* In4Ga2Se5S, sheet: PBE calculated largest eigenvalue gap in the neighborhood of the Fermi level 1.782 eV, calculated energy gap between occupied and unoccupied states 1.782 eV
* InAlO3 (R3c): SevenNet-0 (machine-learned potential) cell volume per atom 10.6 Å³/atom